[hybrid DFT (HSE06)] Cu2InSe2S (Cc), neutral vacant Se site (Va(Se)) (next to 3 Cu and 1 In), 36-atom cell: density of states within about 0.4 eV of the Fermi level = 0.336 states/eV per atom
[vdW-DF] LaB2C (R-3m), neutral La vacancy (3-fold site), 48-atom cell: density of states within about 0.4 eV of the Fermi level = 0.304 states/eV per atom
[WC] TiTaNi2Al2Si2 (Pmm2): density of states within about 0.4 eV of the Fermi level = 0.699 states/eV per atom
[MS0] Ge3Si7C2 (Cm), neutral vacant Ge site (Va(Ge)) (next to 4 Si), 36-atom cell: density of states within about 0.4 eV of the Fermi level = 0.065 states/eV per atom
[hybrid DFT (HSE06)] Sc4SbTe3 (Cmmm), neutral Sb vacancy, 32-atom cell: density of states within about 0.4 eV of the Fermi level = 0.471 states/eV per atom
[DFT (r2SCAN)] MgScTi4Ni6 (I4/mmm): density of states within about 0.4 eV of the Fermi level = 0.920 states/eV per atom, energy of mixing from ScTi2Ni3 and MgTi2Ni3 in the P4/mmm structure = -3.979 meV/atom
[hybrid DFT (HSE06)] MnCoPd6 (P4/mmm), neutral vacant Pd site (Va(Pd)) (next to 4 Co and 8 Pd), 32-atom cell: density of states within about 0.4 eV of the Fermi level = 0.496 states/eV per atom, spin polarisation near the Fermi level = -45.51 %, net spin moment of the cell = 33.18 μB, largest spin moment on one atom = 4.462 μB
[DFT (PBEsol)] MgAu5Al (P4/mmm), neutral Au antisite on the Mg site (Au(Mg)), 28-atom cell: density of states within about 0.4 eV of the Fermi level = 0.309 states/eV per atom
[r²SCAN+SOC] La2Ir3AgSb4 (P-4m2): density of states within about 0.4 eV of the Fermi level = 0.455 states/eV per atom
[DFT (PBEsol)] AgIn4SbSe8 (R3m), neutral Sb antisite on the In site (Sb(In)) (4-fold site), 28-atom cell: density of states within about 0.4 eV of the Fermi level = 0.099 states/eV per atom
[HISS] La5CoSn (P4/mmm): density of states within about 0.4 eV of the Fermi level = 0.850 states/eV per atom
[DFT (PBEsol)] CmO2 (Fm-3m), Cl on the O site (Cl(O)), 1 in 16 (remark: doubtful): density of states within about 0.4 eV of the Fermi level = 0.635 states/eV per atom, spin polarisation near the Fermi level = 100 %
[hybrid DFT (HSE06)] AuSn3Te4 (R3m): density of states within about 0.4 eV of the Fermi level = 0.332 states/eV per atom
[HSE06+D3(BJ)] HfSnS3Te (Cm), neutral S vacancy (site 6 of 6), 24-atom cell: density of states within about 0.4 eV of the Fermi level = 0.222 states/eV per atom
[DFT (r2SCAN)] Zr2B (R-3m), C substituting for B, 1 in 8: density of states within about 0.4 eV of the Fermi level = 0.626 states/eV per atom
[r²SCAN+SOC] Y4InS2 (P2_1/m): density of states within about 0.4 eV of the Fermi level = 0.585 states/eV per atom
[DFT (PBEsol)] La3Ir8In (R3m), Ga substituting for In, 1 in 4: density of states within about 0.4 eV of the Fermi level = 0.881 states/eV per atom
[DFT (r2SCAN)] Pd2Si (Fm-3m), As on the Si site (As(Si)), 1 in 8: density of states within about 0.4 eV of the Fermi level = 0.492 states/eV per atom
[SCAN] Mg2Pt9Sn (P4/mmm), neutral vacant Pt site (Va(Pt)) (site 3 of 4), 24-atom cell: density of states within about 0.4 eV of the Fermi level = 0.640 states/eV per atom
[DFT (r2SCAN)] Sc10Ge3Te3 (P31m), As substituting for Ge, 1 in 9: density of states within about 0.4 eV of the Fermi level = 0.750 states/eV per atom
[r²SCAN+rVV10] Pt2SSe3 (P3m1), Br on the Se site (Br(Se)) (site 1 of 3), 8.33% Br: density of states within about 0.4 eV of the Fermi level = 0.289 states/eV per atom
[optPBE-vdW] Zr4AlN3 (P6_3/mmc): density of states within about 0.4 eV of the Fermi level = 0.276 states/eV per atom
[r²SCAN+SOC] Ti2TaRuAl4 (Pmm2), Sc on the Ta site (Sc(Ta)), 1 in 4: density of states within about 0.4 eV of the Fermi level = 0.645 states/eV per atom
[hybrid DFT (HSE06)] Sr2N2Cl (C2/c), neutral vacant N site (Va(N)), 30-atom cell: density of states within about 0.4 eV of the Fermi level = 0.152 states/eV per atom